ωB97M-V//ωB97X-D3(BJ) gives the silyl-transfer reaction TiF4 + SiH4 → Ti(SiH3)F3 + HF in the gas phase (remark: not checked against measurements) a reaction enthalpy at 298 K of 191.2 kJ/mol, a Gibbs energy of reaction at 100 °C and 1 bar of 182.0 kJ/mol, a Gibbs energy of reaction at 200 °C and 1 bar of 179.7 kJ/mol, a Gibbs energy of reaction at 300 °C and 1 bar of 177.1 kJ/mol and a Gibbs energy of reaction at 400 °C and 1 bar of 174.5 kJ/mol.
ωB97M-V//PBE0-D3(BJ) gives the gas-phase reaction Sb(tBu)3 → SbH(tBu)2 + Me2C=CH2 (remark: not checked against measurements) a reaction enthalpy at 298 K of 68.0 kJ/mol, a Gibbs energy of reaction at 298 K and 1 bar of 8 kJ/mol, a Gibbs energy of reaction at 500 K and 1 bar of -33 kJ/mol and a Gibbs energy of reaction at 700 K and 1 bar of -73 kJ/mol.
r2SCAN-D4//ωB97X-D3(BJ) gives the ligand-exchange reaction Ir(acac)(CO)2 + SiCl4 → IrCl(CO)2 + SiCl3OC(CH3)(CHC(CH3)(O)) in the gas phase (acac: acetylacetonate) (remark: not checked against measurements) a reaction enthalpy at 298 K of 105.7 kJ/mol.
r2SCAN-D4//ωB97X-D3(BJ) (ωB97X-V for some structures) predicts that the gas-phase reaction Ru(chd)(CO)2 + Si(OH)2(OSiH3)2 → RuH(OSi(OH)(OSiH3)2)(chd)(CO)2 (second reactant: a molecular model of a geminal silanol; surface modeled: silica; chd: 1,3-cyclohexadiene) (remark: not checked against measurements; the new group bends back onto the metal, which a surface may not allow) has a reaction enthalpy at 298 K of -46.9 kJ/mol.
PW6B95-D3(BJ)//ωB97X-D3(BJ) gives gas-phase ligand exchange between GaF3 and SiH2Cl2 to form GaHF2 and SiHCl2F (remark: not checked against measurements) a reaction enthalpy at 298 K of -91.2 kJ/mol.
CCSD(T)//PBE0-D3(BJ) predicts that the gas-phase reaction MoF4 + H2 → MoHF3 + HF (remark: not checked against measurements) has a reaction enthalpy at 298 K of 52.5 kJ/mol.
ωB97M-V//PBE0-D3(BJ) predicts that the gas-phase reaction Pt(MeCp)(CH3)3 → Pt(MeCp)(CH2)(CH3) + CH4 (remark: not checked against measurements) has a reaction enthalpy at 298 K of 92.6 kJ/mol.
r2SCAN-D4//ωB97X-D3(BJ) gives the gas-phase reaction CoCp(CO) + Si(NH2)4 → CoH(NHSi(NH2)3)Cp(CO) (second reactant: a molecular model of an amino group; surface modeled: silicon nitride) (remark: not checked against measurements) a reaction enthalpy at 298 K of 12.5 kJ/mol.
ωB97M-V//PBE0-D3(BJ) predicts that the gas-phase reaction CH3N(CH3)CH2CHNCH3 → HN(CH3)2 + CH2CHNCH2 (remark: not checked against measurements) has a reaction enthalpy at 298 K of 84.4 kJ/mol.
optB88-vdW//PBE0-D3(BJ) predicts that the gas-phase reaction Al(N(CH3)2)2(Me-amd) → Al(CH3NCH2)(N(CH3)2)(Me-amd) + H (Me-amd: N,N'-dimethylacetamidinate) (remark: not checked against measurements) has a reaction enthalpy at 298 K of 358.5 kJ/mol.
ωB97M-V//ωB97X-D3(BJ) predicts that the gas-phase protolysis Pt(acac)2 + CH3OH → Pt(CH3O)(acac) + Hacac (Hacac: acetylacetone (enol), acac: acetylacetonate) (remark: this method missed its lab check on transition metals' reaction enthalpies) has a reaction enthalpy at 298 K of 198.5 kJ/mol, a Gibbs energy of reaction at 100 °C and 1 bar of 177.5 kJ/mol, a Gibbs energy of reaction at 200 °C and 1 bar of 171.8 kJ/mol, a Gibbs energy of reaction at 300 °C and 1 bar of 166.1 kJ/mol and a Gibbs energy of reaction at 400 °C and 1 bar of 160.4 kJ/mol.
r2SCAN-D4//PBE0-D3(BJ) predicts that the gas-phase reaction Hf(NHMe)(OMe)3 → HfH(OMe)3 + HN=CH2 (remark: not checked against measurements) has a reaction enthalpy at 298 K of 202.7 kJ/mol.
CCSD(T)//ωB97X-D3(BJ) predicts that the gas-phase reaction HfCpCl3 + Si(OCH3)(OSiH3)3 → Hf(CH3O)CpCl2 + SiCl(OSiH3)3 (second reactant: a molecular model of a methoxy group; surface modeled: silica) (remark: not checked against measurements) has a reaction enthalpy at 298 K of 29.9 kJ/mol.
ωB97M-V//ωB97X-D3(BJ) predicts that HI oxidative addition to [Ru(dmbd)(CO)2] forming [RuH(dmbd)I(CO)2] in the gas phase (dmbd: 2,3-dimethylbutadiene) (remark: this method missed its lab check on transition metals' reaction enthalpies; a species has a lower, rearranged form; the path may end in a higher isomer of the product) has a reaction enthalpy at 298 K of -154.8 kJ/mol, a Gibbs energy of reaction at 100 °C and 1 bar of -93.4 kJ/mol, a Gibbs energy of reaction at 200 °C and 1 bar of -76.7 kJ/mol, a Gibbs energy of reaction at 300 °C and 1 bar of -60.1 kJ/mol and a Gibbs energy of reaction at 400 °C and 1 bar of -43.6 kJ/mol.
PBE0-D3(BJ) gives the gas-phase reaction LaEt3 + H2O → LaEt2(OH) + C2H6 (remark: not checked against measurements) a reaction enthalpy at 298 K of -182.6 kJ/mol and a reaction entropy at 298 K and 1 bar of 19 J/(mol K).
CCSD(T)//PBE0-D3(BJ) gives the gas-phase reaction WF3 → WF2 + F (remark: spin-orbit coupling is treated only roughly; a ground state's spin is unsure) a reaction enthalpy at 298 K of 519.7 kJ/mol.